Computed values

## trigonal ZrW2O8 (P-3m1)
r2SCAN+rVV10 and r2SCAN results
frequency of the most intense Raman mode: 787 cm-1
percentage share of the strongest Raman line in the spectrum's area: 50
scattering efficiency per unit path length and solid angle of the strongest Raman peak: 460 ×10⁻⁹ per cm per sr
Raman scattering efficiency integrated over the whole spectrum: 920 ×10⁻⁹ per cm per sr
average ion-clamped dielectric constant: 3.72

## orthorhombic Ca2ZnSb2 (Cmc2_1)
r2SCAN+rVV10 and r2SCAN results
frequency of the most intense Raman mode: 82 cm-1
percentage share of the strongest Raman line in the spectrum's area: 33
scattering efficiency per unit path length and solid angle of the strongest Raman peak: 5100 ×10⁻⁹ per cm per sr
Raman scattering efficiency integrated over the whole spectrum: 16000 ×10⁻⁹ per cm per sr
average ion-clamped dielectric constant: 11.09

## monoclinic MgCd2Te3 (Cc)
r2SCAN+rVV10 and r2SCAN results
frequency of the most intense Raman mode: 55 cm-1
percentage share of the strongest Raman line in the spectrum's area: 33
scattering efficiency per unit path length and solid angle of the strongest Raman peak: 200 ×10⁻⁹ per cm per sr
Raman scattering efficiency integrated over the whole spectrum: 590 ×10⁻⁹ per cm per sr
average ion-clamped dielectric constant: 6.44

## La3NS3 (Pnma)
r²SCAN results
frequency of the most intense Raman mode: 179 cm-1
percentage share of the strongest Raman line in the spectrum's area: 16
scattering efficiency per unit path length and solid angle of the strongest Raman peak: 390 ×10⁻⁹ per cm per sr
Raman scattering efficiency integrated over the whole spectrum: 2500 ×10⁻⁹ per cm per sr
average ion-clamped dielectric constant: 6.38

## tetragonal CuInSiSe4 (I-4)
r2SCAN+rVV10 and r2SCAN results
frequency of the most intense Raman mode: 179 cm-1
percentage share of the strongest Raman line in the spectrum's area: 52
scattering efficiency per unit path length and solid angle of the strongest Raman peak: 7300 ×10⁻⁹ per cm per sr
Raman scattering efficiency integrated over the whole spectrum: 14000 ×10⁻⁹ per cm per sr
average ion-clamped dielectric constant: 7.55

## rhombohedral Al7Te10 (R32)
r2SCAN+rVV10 and r2SCAN results
frequency of the most intense Raman mode: 144 cm-1
percentage share of the strongest Raman line in the spectrum's area: 21
scattering efficiency per unit path length and solid angle of the strongest Raman peak: 2000 ×10⁻⁹ per cm per sr
Raman scattering efficiency integrated over the whole spectrum: 9300 ×10⁻⁹ per cm per sr
average ion-clamped dielectric constant: 6.98

## tetragonal ordered Mg0.5Cd0.5O (I-42d)
r²SCAN results
frequency of the most intense Raman mode: 478 cm-1
percentage share of the strongest Raman line in the spectrum's area: 37
scattering efficiency per unit path length and solid angle of the strongest Raman peak: 46 ×10⁻⁹ per cm per sr
Raman scattering efficiency integrated over the whole spectrum: 130 ×10⁻⁹ per cm per sr
average ion-clamped dielectric constant: 3.88

## triclinic TaSeO5 (P1)
r²SCAN results
frequency of the most intense Raman mode: 905 cm-1
percentage share of the strongest Raman line in the spectrum's area: 14
scattering efficiency per unit path length and solid angle of the strongest Raman peak: 110 ×10⁻⁹ per cm per sr
Raman scattering efficiency integrated over the whole spectrum: 820 ×10⁻⁹ per cm per sr
average ion-clamped dielectric constant: 3.53

## tetragonal AgAl5Se8 (P-42m)
r2SCAN+rVV10 and r2SCAN results
frequency of the most intense Raman mode: 138 cm-1
percentage share of the strongest Raman line in the spectrum's area: 27
scattering efficiency per unit path length and solid angle of the strongest Raman peak: 740 ×10⁻⁹ per cm per sr
Raman scattering efficiency integrated over the whole spectrum: 2700 ×10⁻⁹ per cm per sr
average ion-clamped dielectric constant: 5.64

## orthorhombic ZnGeO3 (Amm2)
r²SCAN results
frequency of the most intense Raman mode: 847 cm-1
percentage share of the strongest Raman line in the spectrum's area: 46
scattering efficiency per unit path length and solid angle of the strongest Raman peak: 110 ×10⁻⁹ per cm per sr
Raman scattering efficiency integrated over the whole spectrum: 250 ×10⁻⁹ per cm per sr
average ion-clamped dielectric constant: 3.11

## monoclinic C14H20Cl2N2Na2O7S2 (C2)
r2SCAN+rVV10 and r2SCAN results
frequency of the most intense Raman mode: 60 cm-1
percentage share of the strongest Raman line in the spectrum's area: 9
scattering efficiency per unit path length and solid angle of the strongest Raman peak: 99 ×10⁻⁹ per cm per sr
Raman scattering efficiency integrated over the whole spectrum: 1100 ×10⁻⁹ per cm per sr
average ion-clamped dielectric constant: 2.72

## orthorhombic ordered In0.5Al0.5N (Pna2_1)
r²SCAN results
frequency of the most intense Raman mode: 592 cm-1
percentage share of the strongest Raman line in the spectrum's area: 38
scattering efficiency per unit path length and solid angle of the strongest Raman peak: 250 ×10⁻⁹ per cm per sr
Raman scattering efficiency integrated over the whole spectrum: 650 ×10⁻⁹ per cm per sr
average ion-clamped dielectric constant: 5.49

## Mg2Ta2O7 (P-1)
r²SCAN results
frequency of the most intense Raman mode: 834 cm-1
percentage share of the strongest Raman line in the spectrum's area: 26
scattering efficiency per unit path length and solid angle of the strongest Raman peak: 120 ×10⁻⁹ per cm per sr
Raman scattering efficiency integrated over the whole spectrum: 470 ×10⁻⁹ per cm per sr
average ion-clamped dielectric constant: 3.68

## Mg2InVN4 (Pmn21)
r²SCAN results
frequency of the most intense Raman mode: 808 cm-1
percentage share of the strongest Raman line in the spectrum's area: 19
scattering efficiency per unit path length and solid angle of the strongest Raman peak: 230 ×10⁻⁹ per cm per sr
Raman scattering efficiency integrated over the whole spectrum: 1200 ×10⁻⁹ per cm per sr
average ion-clamped dielectric constant: 5.81

## monoclinic MgAl2Te2Se2 (C2)
r2SCAN+rVV10 and r2SCAN results
frequency of the most intense Raman mode: 105 cm-1
percentage share of the strongest Raman line in the spectrum's area: 47
scattering efficiency per unit path length and solid angle of the strongest Raman peak: 1500 ×10⁻⁹ per cm per sr
Raman scattering efficiency integrated over the whole spectrum: 3200 ×10⁻⁹ per cm per sr
average ion-clamped dielectric constant: 5.69

## tetragonal AgBiF4 (P4/mmm)
r²SCAN results
frequency of the most intense Raman mode: 372 cm-1
percentage share of the strongest Raman line in the spectrum's area: 74
scattering efficiency per unit path length and solid angle of the strongest Raman peak: 150 ×10⁻⁹ per cm per sr
Raman scattering efficiency integrated over the whole spectrum: 210 ×10⁻⁹ per cm per sr
average ion-clamped dielectric constant: 3.14

## langasite-type Sr3Al3TaSi2O14
r²SCAN results
frequency of the most intense Raman mode: 557 cm-1
percentage share of the strongest Raman line in the spectrum's area: 20
scattering efficiency per unit path length and solid angle of the strongest Raman peak: 24 ×10⁻⁹ per cm per sr
Raman scattering efficiency integrated over the whole spectrum: 120 ×10⁻⁹ per cm per sr
average ion-clamped dielectric constant: 3.04

## monoclinic Ba2ZnSi2O7 (C2/c)
r²SCAN results
frequency of the most intense Raman mode: 893 cm-1
percentage share of the strongest Raman line in the spectrum's area: 19
scattering efficiency per unit path length and solid angle of the strongest Raman peak: 26 ×10⁻⁹ per cm per sr
Raman scattering efficiency integrated over the whole spectrum: 140 ×10⁻⁹ per cm per sr
average ion-clamped dielectric constant: 2.99

## In3PS3 (Pmn21)
r2SCAN+rVV10 and r2SCAN results
frequency of the most intense Raman mode: 195 cm-1
percentage share of the strongest Raman line in the spectrum's area: 22
scattering efficiency per unit path length and solid angle of the strongest Raman peak: 1100 ×10⁻⁹ per cm per sr
Raman scattering efficiency integrated over the whole spectrum: 5200 ×10⁻⁹ per cm per sr
average ion-clamped dielectric constant: 6.32

## tetragonal NbN (I4_1md)
r²SCAN results
frequency of the most intense Raman mode: 529 cm-1
percentage share of the strongest Raman line in the spectrum's area: 57
scattering efficiency per unit path length and solid angle of the strongest Raman peak: 4800 ×10⁻⁹ per cm per sr
Raman scattering efficiency integrated over the whole spectrum: 8400 ×10⁻⁹ per cm per sr
average ion-clamped dielectric constant: 22.20

## coesite (SiO2) (C2/c)
r²SCAN results
frequency of the most intense Raman mode: 518 cm-1
percentage share of the strongest Raman line in the spectrum's area: 45
scattering efficiency per unit path length and solid angle of the strongest Raman peak: 30 ×10⁻⁹ per cm per sr
Raman scattering efficiency integrated over the whole spectrum: 66 ×10⁻⁹ per cm per sr
average ion-clamped dielectric constant: 2.54
experiment: SiO2 (amorphous): electronic permittivity = 2.098 (extrapolated from visible refractive index, refractive index dispersion)

## cubic GeAs4Se8 (F-43m)
r2SCAN+rVV10 and r2SCAN results
frequency of the most intense Raman mode: 85 cm-1
percentage share of the strongest Raman line in the spectrum's area: 51
scattering efficiency per unit path length and solid angle of the strongest Raman peak: 130000 ×10⁻⁹ per cm per sr
Raman scattering efficiency integrated over the whole spectrum: 250000 ×10⁻⁹ per cm per sr
average ion-clamped dielectric constant: 13.83

## SeO2 (P212121)
r2SCAN+rVV10 and r2SCAN results
frequency of the most intense Raman mode: 891 cm-1
percentage share of the strongest Raman line in the spectrum's area: 33
scattering efficiency per unit path length and solid angle of the strongest Raman peak: 1200 ×10⁻⁹ per cm per sr
Raman scattering efficiency integrated over the whole spectrum: 3600 ×10⁻⁹ per cm per sr
average ion-clamped dielectric constant: 4.03

## cubic NaBa4B3N6 (Im-3m)
r²SCAN results
frequency of the most intense Raman mode: 1039 cm-1
percentage share of the strongest Raman line in the spectrum's area: 61
scattering efficiency per unit path length and solid angle of the strongest Raman peak: 140 ×10⁻⁹ per cm per sr
Raman scattering efficiency integrated over the whole spectrum: 230 ×10⁻⁹ per cm per sr
average ion-clamped dielectric constant: 4.04